Crystal; Space group; Case; Theory; Remark; Result
LaGa2Si2; P-3m1; (10-11) surface, 13.0 Å film; DFT-LDA; -; density of states within about 0.2 eV of the Fermi level 0.318 states/eV per atom
trigonal Ti3Co2Cu; P-3m1; (10-10)-oriented surface, 7.2 Å thick layer; BEEF-vdW; -; "density of states within about 0.2 eV of the Fermi level 1.119 states/eV per atom; largest spin moment on one atom 0.000 μB"
monoclinic Y3CoTe; P21/m; (110)-oriented surface, 10.4 Å thick layer; DFT-LDA; -; density of states within about 0.2 eV of the Fermi level 0.992 states/eV per atom
rhombohedral Ge9C; R3m; (11-20)-oriented surface, 5.8 Å thick layer; DFT-LDA; -; density of states within about 0.2 eV of the Fermi level 0.255 states/eV per atom
tetragonal TaCu2Al; P4/mmm; (110)-oriented surface, 10.1 Å thick layer; WC; -; density of states within about 0.2 eV of the Fermi level 0.618 states/eV per atom
Rh2In2Sn; -; (10-10) film, thickness: approx. 8 Å, indexing: ordered cell, substitution: Pb for outermost In; hybrid DFT (HSE06); -; density of states within about 0.2 eV of the Fermi level 0.375 states/eV per atom
tetragonal YCu2Ga2; P4/nmm; (100)-oriented surface, 6.1 Å thick layer; DFT (PBEsol); -; density of states within about 0.2 eV of the Fermi level 0.687 states/eV per atom
orthorhombic W2MoVO8; Cmmm; (010)-oriented surface, 10.2 Å thick layer; DFT (r2SCAN); doubtful; "density of states within about 0.2 eV of the Fermi level 0.230 states/eV per atom; spin polarisation near the Fermi level -31.87 %; largest spin moment on one atom 1.701 μB"
cubic Au4Al; P213; (001)-oriented surface, 13.8 Å thick layer; DFT (r2SCAN); -; density of states within about 0.2 eV of the Fermi level 0.304 states/eV per atom
TaMo2S6; Cm; -; vdW-DF3-opt2; -; density of states within about 0.2 eV of the Fermi level 0.303 states/eV per atom
CoPdNi4; P3m1; (11-20) surface, 6.3 Å film; AM05; -; "density of states within about 0.2 eV of the Fermi level 1.570 states/eV per atom; spin polarisation near the Fermi level -74.26 %; largest spin moment on one atom 1.928 μB"
MgYPt2; Fm-3m; -; DFT (PBEsol); -; "density of states within about 0.2 eV of the Fermi level 0.482 states/eV per atom; mean Fermi velocity 7.608 10⁵ m/s; shear modulus (Hill average) 23.21 GPa; Young's modulus (Hill average) 65.44 GPa; elastic constant C11 137.3 GPa; elastic constant C12 113.2 GPa"
ZrTiSiGe; Pm; (010) surface, 9.2 Å film; hybrid DFT (HSE06); -; density of states within about 0.2 eV of the Fermi level 0.206 states/eV per atom
hexagonal Ni6In2SnSb; P-6m2; (11-20)-oriented surface, 4.1 Å thick layer; DFT (r2SCAN); -; density of states within about 0.2 eV of the Fermi level 0.794 states/eV per atom
MgRuO4; -; (001) film, about 10 Å thick (on the ordered crystal's own axes), with Se for the outermost O; DFT (r2SCAN); doubtful: the cells may be in different spin or electronic states, so their differences needn't come from the stated change; density of states within about 0.2 eV of the Fermi level 0.264 states/eV per atom
tetragonal La2Sb; I4/mmm; (100)-oriented surface, 9.1 Å thick layer; DFT (r2SCAN); -; density of states within about 0.2 eV of the Fermi level 1.248 states/eV per atom
rhombohedral Zr3VTe8; R-3m; sheet, thickness 1 layer; DFT-LDA; -; "density of states within about 0.2 eV of the Fermi level 0.512 states/eV per atom; spin polarisation near the Fermi level 58.85 %; largest spin moment on one atom 1.715 μB"
monoclinic ZrTe3; P21/m; -; r2SCAN+D3(BJ); -; density of states within about 0.2 eV of the Fermi level 0.257 states/eV per atom
monoclinic Co3PtNi2; C2/m; (110)-oriented surface, 9.7 Å thick layer; DFT (PBEsol); -; "density of states within about 0.2 eV of the Fermi level 1.323 states/eV per atom; spin polarisation near the Fermi level -71.82 %; largest spin moment on one atom 2.002 μB"
cubic TaRuCoGa; F-43m; -; hybrid DFT (HSE06); -; "density of states within about 0.2 eV of the Fermi level 0.243 states/eV per atom; spin polarisation near the Fermi level 99.91 %; largest spin moment on one atom 1.487 μB"
hexagonal Sc2S; P63/mmc; (10-10)-oriented surface, 11.9 Å thick layer; HSEsol; -; density of states within about 0.2 eV of the Fermi level 0.670 states/eV per atom
tetragonal V4Fe5Al; P4/mmm; -; r2SCAN+rVV10; doubtful; "density of states within about 0.2 eV of the Fermi level 0.611 states/eV per atom; spin polarisation near the Fermi level 41.95 %; largest spin moment on one atom 2.268 μB"
monoclinic Ti4CuSi4; C2/m; (010)-oriented surface, 7.2 Å thick layer; DFT-LDA; -; density of states within about 0.2 eV of the Fermi level 0.987 states/eV per atom
Sr2Rh3Sb4; Fmmm; (110) surface, 10.3 Å film; DFT (PBEsol); -; density of states within about 0.2 eV of the Fermi level 0.506 states/eV per atom